We ran the study of doping limits (r2SCAN, against HSE06's band edges) on K$_{5}$CuSb$_{2}$ [R$\bar{3}$m, rhombohedral] and found that its n-type doping limit below the conduction band minimum is 0.78 eV.
When LiZn$_{2}$AlSe$_{4}$ [I$\bar{4}$2m, tetragonal] is calculated with the study of doping limits (r2SCAN, against HSE06's band edges), the n-type doping limit below the conduction band minimum is 0.527 eV and the E$_{pin}$(p-type) − E$_{VBM}$ is 0.73 eV.
When Ag2MgSiS4 [I-42m] is calculated with the study of doping limits (r2SCAN, against HSE06's band edges), the n-type doping limit below the conduction band minimum is 1.47 eV, the E$_{pin}$(p-type) − E$_{VBM}$ is 0.15 eV and the higher of the two doping limits, each measured into the gap from its band edge is 1.47 eV.
When Cd$_{4}$SiSe$_{6}$ [Cc, monoclinic] is calculated with the study of doping limits (r2SCAN+rVV10, against HSE06's band edges), the n-type doping limit below the conduction band minimum is -0.31 eV and the E$_{pin}$(p-type) − E$_{VBM}$ is 0.35 eV.
When Ag$_{2}$HgGeS$_{4}$ [Pc, monoclinic] is calculated with the study of doping limits (r2SCAN+rVV10, against HSE06's band edges), the n-type doping limit below the conduction band minimum is 0.33 eV and the E$_{pin}$(p-type) − E$_{VBM}$ is 0.44 eV.
When Ac$_{2}$SnI$_{2}$ [R$\bar{3}$m, rhombohedral] is calculated with the study of doping limits (r2SCAN+rVV10, against HSE06's band edges), the n-type doping limit below the conduction band minimum is -1.46 eV, the E$_{pin}$(p-type) − E$_{VBM}$ is 0.17 eV and the higher of the two doping limits, each measured into the gap from its band edge is 0.17 eV.
When NaCa$_{8}$SmTi$_{10}$Si$_{10}$O$_{50}$ [P1, triclinic] is calculated with the study of doping limits (r2SCAN, against HSE06's band edges), the n-type doping limit below the conduction band minimum is 0.41 eV.
We ran the study of doping limits (r2SCAN, against HSE06's band edges) on layered perovskite Ca$_{3}$Ti$_{2}$O$_{7}$ and found that its n-type doping limit below the conduction band minimum is -0.84 eV and its E$_{pin}$(p-type) − E$_{VBM}$ is 1.49 eV.
When ordered Mg$_{0.5}$Zn$_{0.5}$O [P3m1, trigonal] is calculated with the study of doping limits (r2SCAN, against HSE06's band edges), the n-type doping limit below the conduction band minimum is -1.18 eV and the E$_{pin}$(p-type) − E$_{VBM}$ is 0.32 eV.
When Cu$_{2}$HgGeSeS$_{3}$ [Cm, monoclinic] is calculated with the study of doping limits (r2SCAN, against HSE06's band edges), the n-type doping limit below the conduction band minimum is 0.14 eV, the E$_{pin}$(p-type) − E$_{VBM}$ is 0.18 eV and the minimum of the electron and hole doping limits is 0.14 eV.
We ran the study of doping limits (r2SCAN, against HSE06's band edges) on La$_{3}$InTe$_{6}$ [Pnnm, orthorhombic] and found that its n-type doping limit below the conduction band minimum is -0.071 eV.
We ran the study of doping limits (r2SCAN+rVV10, against HSE06's band edges) on RbHoTe$_{2}$ [R$\bar{3}$m, rhombohedral] and found that its n-type doping limit below the conduction band minimum is -0.86 eV, its E$_{pin}$(p-type) − E$_{VBM}$ is -0.63 eV and its higher of the two doping limits, each measured into the gap from its band edge is -0.63 eV.
We ran the study of doping limits (r2SCAN+rVV10, against HSE06's band edges) on CdInSbTe [R3m, rhombohedral] and found that its n-type doping limit below the conduction band minimum is -0.26 eV and its E$_{pin}$(p-type) − E$_{VBM}$ is 0.03 eV.
When chalcopyrite ZnSiP$_{2}$ [I$\bar{4}$2d, tetragonal] is calculated with the study of doping limits (r2SCAN, against HSE06's band edges), the n-type doping limit below the conduction band minimum is -0.07 eV, the E$_{pin}$(p-type) − E$_{VBM}$ is -0.08 eV and the minimum of the electron and hole doping limits is -0.08 eV.
We ran the study of doping limits (r2SCAN, against HSE06's band edges) on Zn$_{2}$InGaO$_{5}$ [P6$_{3}$/mmc, hexagonal] and found that its n-type doping limit below the conduction band minimum is -0.33 eV.
When chalcopyrite GaAs$_{0.5}$P$_{0.5}$ is calculated with the study of doping limits (r2SCAN, against HSE06's band edges), the n-type doping limit below the conduction band minimum is 0.03 eV and the E$_{pin}$(p-type) − E$_{VBM}$ is -0.76 eV.
We ran the study of doping limits (r2SCAN, against HSE06's band edges) on BiGaO$_{3}$ [R3c, rhombohedral] and found that its n-type doping limit below the conduction band minimum is 1.45 eV and its E$_{pin}$(p-type) − E$_{VBM}$ is 1.02 eV.
When Ba$_{2}$ZnN$_{2}$ [I4/mmm, tetragonal] is calculated with the study of doping limits (r2SCAN, against HSE06's band edges), the n-type doping limit below the conduction band minimum is -0.73 eV and the E$_{pin}$(p-type) − E$_{VBM}$ is 0.94 eV.
We ran the study of doping limits (r2SCAN, against HSE06's band edges) on Zn$_{2}$AlO$_{2}$N [Cmc2$_{1}$, orthorhombic] and found that its n-type doping limit below the conduction band minimum is 0.30 eV and its E$_{pin}$(p-type) − E$_{VBM}$ is 1.93 eV.
We ran the study of doping limits (r2SCAN, against HSE06's band edges) on chalcopyrite BeSnP$_{2}$ and found that its n-type doping limit below the conduction band minimum is -0.018 eV and its E$_{pin}$(p-type) − E$_{VBM}$ is -0.07 eV.
When ordered Hg$_{0.75}$Cd$_{0.25}$Te [P$\bar{4}$3m, cubic] is calculated with the study of doping limits (r2SCAN+rVV10, against HSE06's band edges), the n-type doping limit below the conduction band minimum is -0.52 eV, the E$_{pin}$(p-type) − E$_{VBM}$ is -0.30 eV and the minimum of the electron and hole doping limits is -0.52 eV.
When chalcopyrite ZnSnP$_{2}$ is calculated with the study of doping limits (r2SCAN+rVV10, against HSE06's band edges), the n-type doping limit below the conduction band minimum is 0.29 eV and the E$_{pin}$(p-type) − E$_{VBM}$ is -0.02 eV.
We ran the study of doping limits (r2SCAN, against HSE06's band edges) on w-AlN and found that its n-type doping limit below the conduction band minimum is -0.21 eV and its E$_{pin}$(p-type) − E$_{VBM}$ is 0.23 eV.
We ran the study of doping limits (r2SCAN+rVV10, against HSE06's band edges) on Tm$_{2}$MgSe$_{4}$ spinel and found that its n-type doping limit below the conduction band minimum is -0.52 eV, its E$_{pin}$(p-type) − E$_{VBM}$ is 0.14 eV and its minimum of the electron and hole doping limits is -0.52 eV.